Simulation summary

With rev-vdW-DF2, we obtain for Cl at a subsurface interstitial site of the Al-terminated γ-phase TiAl(110) surface (indices of the four-atom cell, 1.5 Cl atoms/nm², most stable site 2.15 to 5 Å deep) (remark: metastable, as a structure with a displaced host atom lies lower) a height of the chlorine atom over the uppermost atoms of the pristine surface of -5.41 Å, a nearest Cl–Al separation of 2.15 Å, a nearest Cl–Ti separation of 2.31 Å and a Cl Bader charge of -1.31 e.
Calculations on the transition state for diffusion of Cl into the Si/Ti-terminated Ti5Si3(0001) surface (2.1 Cl atoms/nm², between its most stable site on the surface and that up to 2.15 Å deep) with rev-vdW-DF2 yield a height of the chlorine atom over the uppermost atoms of the pristine surface of 0.04 Å, a nearest Cl–Ti separation of 2.23 Å and a Cl Bader charge of -0.87 e.